First-principles data

Hf–O bond cleavage in Hf(OH)3-OHf(OH)3 (a cluster model of HfO2) by H3PO4 in aqueous solution, 6 extra explicit H2O, [etchant] = 1 M, incoming ligand coordinates to the metal first; ωB97M-V/C-PCM//B3LYP-D4 (remark: this method missed its lab check; includes the metal's uptake of water; the metal may hold too few waters; forms with a further bridge, which can be much lower, were left out); complexation free energy at 25 °C (reactant complex minus separated reactants): -171.1 kJ mol⁻¹; activation free energy from the separated reactants to the first transition state (Hf–O bond formation) at 25 °C: -144.9 kJ mol⁻¹; ΔG(INT) relative to isolated reactants (bond unbroken, new metal-bound group other than H₂O, T = 25 °C): -205.2 kJ mol⁻¹; ΔG_PC relative to isolated reactants (T = 25 °C): -193.1 kJ mol⁻¹
the aqueous cleavage of the Cd-S bond of Cd(OH)(H2O)2-SH (a cluster model of CdS) by HF, 3 further explicit waters, etchant at 1 mol/L, a path on which the metal first binds the new group; LC-ωPBE-D3(BJ)/SMD//B3LYP-D4 (remark: this method missed its lab check; includes the metal's uptake of water; the metal may hold too few waters); complexation free energy at 25 °C (reactant complex minus separated reactants): -36.7 kJ mol⁻¹; activation free energy from the separated reactants to the first transition state (Cd–F bond formation) at 25 °C: -24.6 kJ mol⁻¹; ΔG(INT) relative to isolated reactants (bond unbroken, new metal-bound group other than H₂O, T = 25 °C): -35.7 kJ mol⁻¹; Gibbs free energy change ΔG on going from the separated reactants to the second TS (Cd–S scission) at 25 °C: 27.1 kJ mol⁻¹; ΔG_PC relative to isolated reactants (T = 25 °C): 16.8 kJ mol⁻¹
breaking of the Si-Sn bond in a cluster model of SiGeSn, SiH2(OH)-SnH3, on reaction with HF2⁻ in the aqueous phase, associative attack at 1 molar etchant, with 3 more water molecules included explicitly; ωB97M-V/C-PCM//B3LYP-D4 (remark: this method missed its lab check); complexation free energy at 25 °C (reactant complex minus separated reactants): 21.5 kJ mol⁻¹; free energy of intermediate 1 (adduct) at 25 °C with respect to the separated reactants: 20.0 kJ mol⁻¹; G(INT2) − G(separated reactants) at 25 °C (bond broken, new group on the center): -13.9 kJ mol⁻¹; Gibbs energy at 25 °C of the third activated complex (formation of the Si–F bond and transfer of hydrogen) taking the separated reactants as zero: 8.8 kJ mol⁻¹; free-energy change for forming the third intermediate (cleaved bond, new group at the reaction centre) from the separated reactants at 25 °C: -8.0 kJ mol⁻¹; free energy of the fourth intermediate referenced to the isolated reactants, bond broken with a new group on the centre, T = 25 °C: -27.5 kJ mol⁻¹
hydrolysis of the Si–N bond in the silicon nitride cluster model Si(OH)3-NHSiH3 by water in aqueous solution, associative mechanism, in pure water, 2 extra water molecules treated explicitly; ωB97M-V/C-PCM//B3LYP-D4 (remark: this method missed its lab check); complexation free energy at 25 °C (reactant complex minus separated reactants): 11.0 kJ mol⁻¹; free energy of activation from the separated reactants to the first transition state at 25 °C (Si–O bond formation with 2 hydrogen transfers): 96.1 kJ mol⁻¹; ΔG(INT) vs. separated reactants (adduct, 25 °C): 24.2 kJ mol⁻¹; Gibbs free energy change ΔG on going from the separated reactants to the second TS (Si–N scission) at 25 °C: 28.5 kJ mol⁻¹; ΔG_PC relative to isolated reactants (T = 25 °C): -19.6 kJ mol⁻¹